Simulation summary

N vacancy near the interface of SiO2 on Si3N4 (model 2), within a-Si$_{3}$N$_{4}$, 1.2 Å beyond interface 2, first shell of 3 Si by HSE (remark: one site in one model; a metastable level; this method missed its lab check) => (0/-1) charge transition level above the VBM of amorphous Si$_{3}$N$_{4}$ 1.37 eV, E$_{CBM}$(a-Si$_{3}$N$_{4}$) − ε(0/-1) 3.07 eV, (0/-1) charge transition level above the VBM of amorphous SiO$_{2}$ 3.99 eV, E$_{CBM}$(a-SiO$_{2}$) − ε(0/-1) 3.48 eV
zinc-blende carborundum, $\mathrm{Cu_{C}}$, charge state +2, 1 unpaired electron, free-carrier scattering neglected, defect concentration 1 × 10²⁰ cm⁻³, T = 300 K, RTA by r²SCAN + T-matrix and Boltzmann transport (remark: this method missed its lab check on dopants that give free carriers; the defect's scattering is probably a little low; leaves out scattering by the defect's spin or reorientation; may not be converged in the phonon mesh; rough, as its electronic state depends on the k-points) => vibrational frequency below which modes carry 50% of the phonon heat flux 1.9 THz, Λ$_{ph}$ at 50% cumulative κ$_{ph}$ 1200 nm
cubic SrTiO3 (Pm-3m) with Sb on 6.25% of the Ti sites (1.0×10²¹ cm⁻³), periodic array of neutral dopants, at the undoped r2SCAN lattice, no spin-orbit coupling by LAK on r²SCAN geometries (remark: the same calculation in HSE06 missed its lab check; forms that distort the whole host were lower) => calculated change in the gap between the host-like VBM and CBM on doping 0.187 eV
a parallel bilayer of PtS2 sliding from AbC AbC to AbC BcA stacking, sites lettered from the bottom, anions in capitals by optB86b-vdW (remark: not checked against measurements) => peak interlayer shear stress out of AbC AbC stacking 1129 MPa